DFT results

amorphous InGaZnO₄ cooled from the melt at 3 K/ps, O atom (bonded to 2 In, 1 Ga and 1 Zn; 3.65 Å from the defect) at an O vacancy holding one H (charge +1; as H on metal; the missing O was bonded to 1 Ga and 3 Zn; nearest metals Ga at 1.8 Å, Zn at 1.9 Å, Zn at 2.9 Å, Zn at 3.1 Å and Ga at 3.3 Å) by HSE06 on r²SCAN geometries (remark: such values missed their lab check; a learned potential made the glass; includes a lasting rearrangement of the glass) -> NQCC C_Q for ¹⁷O 2.12 MHz